{"formula": "α-cristobalite SiO2(101) surface with 4.9 single silanol groups/nm²", "case": "reaction O-SiHMe(OEt)* + H2O → O-SiHMe(OH)* + EtOH (co-reactant's ligand exchange; following O-H* + SiHMe(OEt)2 → O-SiHMe(OEt)* + EtOH; the grafted Si is bonded to one O of the surface), lateral cell size 1.63 nm²", "xc": "RPBE//r2SCAN+rVV10", "remark": "not checked against measurements", "reactant adsorption energy (negative if bound) [eV]": -0.35, "ΔE_rxn (separated reactants → separated products) [eV]": -0.17, "ΔE_rxn (separated reactants → separated products, best site found) [eV]": -0.27, "reaction energy from isolated reactants to adsorbed products (before desorption) [eV]": -0.40, "gaseous product desorption energy [eV]": 0.24}